First-principles data

FeLiGeO4 (P6222, #180)
functional: PBE+U
net magnetic moment: 0.24 μB/atom

Ta2Nb3N5 (P-6m2), -2.25% biaxial strain in the (0001) plane
functional: GGA-PBE
remark: doubtful
density of states within about 0.2 eV of the Fermi level: 0.059 states/eV per atom